the reaction RhCl(CO)2* → Rh(CO)2* + Cl* on Rh(111) precovered with 11.9 Al per nm², 1.01 nm² cell by optB88-vdW//rev-vdW-DF2 (remark: the same calculation in rev-vdW-DF2 missed its lab check on clean surfaces' barriers; a bond is so stretched that an adsorbate may be little more than its pieces; an adsorbed state may be short-lived; it may split as it lands; the search may have missed a lower arrangement of the layer) → activation barrier from the adsorbed reactant 0.07 eV
the reaction Ir(MeCp)(cod)* → Ir(cyclo[C(CH2)CHCHCHCH])(cod)* + H* on Ir(211) precovered with 7.7 O per nm², 1.82 nm² cell, cod: 1,5-cyclooctadiene by rev-vdW-DF2 (remark: this method missed its lab check on clean surfaces' barriers; an adsorbed state may be short-lived) → activation barrier from the adsorbed reactant 1.04 eV